DFT results

reaction Ru(EtCp)(dmpd)* → Ru(CH3C(CH)CHC(CH2)CH3)(EtCp)* + H* on Ru(0001) precovered with 1.3 (EtCp) per nm², 1.59 nm² cell, dmpd: 2,4-dimethylpentadienyl
functional: harmonic transition-state theory on RPBE//rev-vdW-DF2
remark: the barrier may be too high, as the path starts above the reactants' lowest state; may be too fast, as any rise to the separated fragments isn't counted; the reactant is unbound in this method, so this means little
log10(kf/s⁻¹) at 200 °C: -2.8
log10(kf/s⁻¹) at 300 °C: -0.2
log10(kf/s⁻¹) at 400 °C: 1.7

F-transfer step from adsorbed MoO2F to the Mo(321) surface, MoO2F* → MoO2* + F*
functional: harmonic transition-state theory on r²SCAN+rVV10//rev-vdW-DF2
remark: the same calculation in rev-vdW-DF2 missed its lab check on barriers
log10(kf/s⁻¹) at 200 °C: 10.4
log10(kf/s⁻¹) at 300 °C: 10.8
log10(kf/s⁻¹) at 400 °C: 11.0
log10 of the reverse rate constant in s⁻¹ at 300 °C, per site at unit coverages: 1.3